Calculated properties

Q: What does r²SCAN+DMFT at 600 K with a fixed double counting, paramagnetic give for BaO₃V (P6₃/mmc) (double counting: fixed, bands: r2scan, kelvin: 600)?
A: The DMFT gap in the paramagnetic phase is 0.0 eV, the largest screened local moment along one axis from paramagnetic DMFT is 0.54 Bohr magnetons and the largest DMFT instantaneous on-site magnetic moment (z component) is 1.61 Bohr magnetons.

Task: estimate the PBEsol+DMFT at 600 K with a fixed double counting, paramagnetic result for Ti4GaN2 (Cmcm).
Answer: DMFT gap in the paramagnetic phase 0.0 eV, DMFT quasiparticle mass enhancement m*/mb 1.19, γ_DMFT per f.u. 9.9 mJ/(mol K²), largest DMFT instantaneous on-site magnetic moment (z component) 1.56 Bohr magnetons and largest screened local moment along one axis from paramagnetic DMFT 0.10 Bohr magnetons

Task: estimate the r²SCAN+DMFT at 600 K with a fixed double counting, paramagnetic result for B₄MnTa₂ (Immm) (double counting: fixed, bands: r2scan, kelvin: 600).
Answer: DMFT gap in the paramagnetic phase 0.0 eV and DMFT instantaneous local magnetic moment 2.53 Bohr magnetons

Q: What does PBEsol+DMFT at 600 K with a fixed double counting, paramagnetic give for MnNb₃ (Immm)?
A: The DMFT gap in the paramagnetic phase is 0.0 eV, the DMFT quasiparticle mass enhancement m*/mb is 1.16, the γ_DMFT per f.u. is 7.1 mJ/(mol K²), the DMFT instantaneous local magnetic moment is 1.96 Bohr magnetons and the DMFT local moment m_loc on long timescales is 0.15 Bohr magnetons.

Q: What does r²SCAN+DMFT at 600 K with a fixed double counting, paramagnetic give for Co₃Ni₄Pt (Amm2)?
A: The DMFT gap in the paramagnetic phase is 0.0 eV, the largest DMFT instantaneous on-site magnetic moment (z component) is 1.71 Bohr magnetons and the largest screened local moment along one axis from paramagnetic DMFT is 1.13 Bohr magnetons.

Q: What does PBEsol+DMFT at 600 K with a fixed double counting, paramagnetic give for B2 iron rhodium (Pm3̄m) (double counting: fixed, bands: pbesol, kelvin: 600)?
A: The DMFT gap in the paramagnetic phase is 0.0 eV, the largest screened local moment along one axis from paramagnetic DMFT is 2.81 Bohr magnetons and the largest DMFT instantaneous on-site magnetic moment (z component) is 2.98 Bohr magnetons.

Task: estimate the PBEsol+DMFT at 600 K with a fixed double counting, paramagnetic result for Nb₂S₄Ti (Pnnm) (double counting: fixed, bands: pbesol, kelvin: 600).
Answer: DMFT gap in the paramagnetic phase 0.0 eV, DMFT quasiparticle mass enhancement m*/mb 1.85, γ_DMFT per f.u. 9.1 mJ/(mol K²), largest screened local moment along one axis from paramagnetic DMFT 0.78 Bohr magnetons and largest DMFT instantaneous on-site magnetic moment (z component) 1.72 Bohr magnetons

Task: estimate the r²SCAN+DMFT at 600 K with a fixed double counting, paramagnetic result for MnAlSi (I4mm) (double counting: fixed, bands: r2scan, kelvin: 600).
Answer: DMFT gap in the paramagnetic phase 0.0 eV, largest screened local moment along one axis from paramagnetic DMFT 0.52 Bohr magnetons and largest DMFT instantaneous on-site magnetic moment (z component) 1.78 Bohr magnetons

Task: estimate the r²SCAN+DMFT at 600 K with a fixed double counting, paramagnetic result for CCoCr₃NiSi (F4̄3m) (double counting: fixed, bands: r2scan, kelvin: 600).
Answer: DMFT gap in the paramagnetic phase 0.0 eV, largest screened local moment along one axis from paramagnetic DMFT 0.80 Bohr magnetons and largest DMFT instantaneous on-site magnetic moment (z component) 2.15 Bohr magnetons

Q: What does PBEsol+DMFT at 600 K, paramagnetic give for CrO₇V₂ (I4̄m2) (double counting: following, bands: pbesol, kelvin: 600)?
A: The DMFT gap in the paramagnetic phase is 0.0 eV, the DMFT quasiparticle mass enhancement m*/mb is 3.51, the γ_DMFT per f.u. is 126.7 mJ/(mol K²), the largest screened local moment along one axis from paramagnetic DMFT is 1.88 Bohr magnetons and the largest DMFT instantaneous on-site magnetic moment (z component) is 2.36 Bohr magnetons.

Q: What does r²SCAN+DMFT at 600 K with a fixed double counting, paramagnetic give for AlMg₂Rh₅V₂ (R3̄m) (double counting: fixed, bands: r2scan, kelvin: 600)?
A: The DMFT gap in the paramagnetic phase is 0.0 eV, the DMFT quasiparticle mass enhancement m*/mb is 1.40, the γ_DMFT per f.u. is 39.7 mJ/(mol K²), the largest screened local moment along one axis from paramagnetic DMFT is 0.54 Bohr magnetons and the largest DMFT instantaneous on-site magnetic moment (z component) is 1.83 Bohr magnetons.

Task: estimate the r²SCAN+DMFT at 600 K with a fixed double counting, paramagnetic result for Ni₂Pd₁₁Sn₃ (P4/mmm) (double counting: fixed, bands: r2scan, kelvin: 600).
Answer: DMFT gap in the paramagnetic phase 0.0 eV, largest screened local moment along one axis from paramagnetic DMFT 0.72 Bohr magnetons and largest DMFT instantaneous on-site magnetic moment (z component) 1.05 Bohr magnetons